Calculated properties

| Formula | Symmetry | System | Method | Remark | Highest power factor over relaxation time (300 K) [×10¹⁰ W/(m K² s)] | Highest power factor over relaxation time (600 K) [×10¹⁰ W/(m K² s)] | Highest power factor over relaxation time (900 K) [×10¹⁰ W/(m K² s)] |
|---|---|---|---|---|---|---|---|
| LiGeNbO5 | Pnma | electrons | HSE06+SOC | - | 14 | 22 | 29 |
| Na3Al(HPO4)(PO4)(OH) | C2/m | valence-band holes | r2SCAN+SOC | The holes are so heavy that they may hop rather than move in bands, which the calculation assumes | 1.2 | 0.82 | 1.1 |
| InGaS3 | Cmc21 | conduction-band electrons | HSE06+SOC | - | 5.7 | 18 | 30 |
| lanthanum oxyorthosilicate (La2SiO5) | C2/c | conduction-band electrons | HSE06+SOC | - | 3.3 | 8.1 | 11 |
| Ag2BO2F | Cmcm | valence-band holes | HSE06+SOC | - | 9.8 | 23 | 33 |
| Bi3ScS6 | R-3 | conduction-band electrons | r2SCAN+SOC | The undoped crystal's own electrons and holes change the coefficient by 10 μV/K or more up to 10¹⁸ per cm³ at 900 K, and the second set's often at heavier doping and lower temperature too. Those values hang on the gap, and on giving electrons and holes the same relaxation time. r2SCAN usually makes a gap too narrow. HSE06 gives these bands a gap of 1.78 eV | 7.1 | 10 | 11 |
| terbium formate (Tb(HCO2)3) | R3m | conduction-band electrons | HSE | - | 9.1 | 24 | 42 |
| Ba2BiTaO6 | C2/m | valence-band holes | HSE06+SOC | - | 9.9 | 29 | 53 |